First-principles data

With r2SCAN, we obtain for Y2FeIr3P4 (P-4m2) a d ln M/d ln V of 2.07 and a bulk modulus (K) of 169 GPa. With r2SCAN, we obtain for CaCu3Ga2 (P6/mmm) (remark: metallic, and in good metals electrons carry most of the heat) a B/G of 2.06, a longitudinal acoustic velocity of 4.88 km s⁻¹, a transverse sound velocity of 2.65 km s⁻¹, a mean sound speed of 2.96 km s⁻¹, a Debye temperature T_D of 350 K and a minimum phonon thermal conductivity of 0.90 W/(m K). With r2SCAN with spin–orbit coupling, we obtain for PaGeO4Cl (C2/m) a magnitude of the valence-band spin splitting of 0.00 meV, a linear-in-k valence-band spin-splitting parameter of 0.00 eV Å, a SOC-induced conduction-band spin splitting of 0.00 meV and a k-linear conduction-band spin-splitting coefficient of 0.00 eV Å. Calculations on orthorhombic RbCeZnTe3 (Cmcm) with r2SCAN+rVV10 yield a shortest Zn–Te bond length of 2.64 Å, a shortest Ce–Te bond length of 3.17 Å and a shortest Rb–Te bond length of 3.65 Å. Calculations on triclinic C11H17CdCl2N3 (P-1) with HSE06 yield a calculated energy gap of 3.56 eV. With r2SCAN+rVV10, we obtain for orthorhombic NbOF3 (Aem2) a pressure derivative of the band gap of -28.3 meV/GPa, a calculated band-gap deformation potential dE_g/d ln V of 1.05 eV, a calculated volume deformation potential of the minimum direct band gap of 0.94 eV and a bulk modulus (K) of 37.2 GPa. Calculations on orthorhombic Sr2Pd2In (Fdd2) with r2SCAN yield a CIELAB lightness L* of 80, a CIELAB a* (+ red, − green) of 1, a CIELAB b* of 9 and a chroma C* of 9. Calculations on FeNi2Au (I4/mmm) with r2SCAN yield a calculated energy gap of 0.00 eV. With r2SCAN, we obtain for tetragonal CrMn2ZnN (P4/mmm) a N 2p orbital occupancy per atom of 4.3 and an occupied N 2p band centre relative to E_F of -6.25 eV. With r2SCAN+rVV10, we obtain for monoclinic C17H18Br2N2O (C2/c) an atomic volume of 9.8 Å³/atom. With r2SCAN, we obtain for tetragonal TiVMoCo (P4mm) a modulus of the vanadium nuclear quadrupole coupling e²Qq/h of 1.56 MHz, a frequency of the uppermost V NQR line of 0.335 MHz, a zz component of the Mo electric-field-gradient tensor in its principal axis system of 5.22 ×10²¹ V/m², an asymmetry parameter η of the Mo EFG tensor of 0.00, a modulus of the molybdenum nuclear quadrupole coupling e²Qq/h of 2.78 MHz and a frequency of the uppermost Mo NQR line of 0.833 MHz. With HSE06, we obtain for K3NaTe4 (Immm) a calculated smallest valence-to-conduction band separation at the same k-point of 1.21 eV, a calculated band gap with SOC of 0.55 eV and a calculated direct band gap with SOC of 1.18 eV. As measured, WO3 (P21/c) has a density of 7.16 g/cm³ (crystalline, approximate) and a bulk modulus of 27 GPa. With r2SCAN, we obtain for orthorhombic WO3 (Pbcm) an elastic shear modulus of 71.3 GPa, a tensile modulus of 186 GPa, a Poisson's coefficient ν of 0.31, a mass density of 6.90 g cm⁻³, a bulk modulus (K) of 155 GPa and a universal anisotropy index (5G_V/G_R + K_V/K_R − 6) of 0.97. Calculations on Ba3TiAs3 (Cmce) with r2SCAN+rVV10 yield a calculated energy gap of 0.00 eV. Calculations on monoclinic RbNpVO6 (C2) with r2SCAN+U yield a Rb 4p orbital occupancy per atom of 6.0, a Rb 4p-band center vs. VBM (occupied states) of -8.46 eV, a Np 6d orbital occupancy per atom of 1.6, a Np 6d-band center vs. VBM (occupied states) of -3.38 eV, a Np 5f orbital occupancy per atom of 3.7 and a Np 5f-band center vs. VBM (occupied states) of -1.46 eV. With HSE06, we obtain for triclinic Rb2FeBr4 (P-1) a calculated smallest valence-to-conduction band separation at the same k-point of 3.58 eV.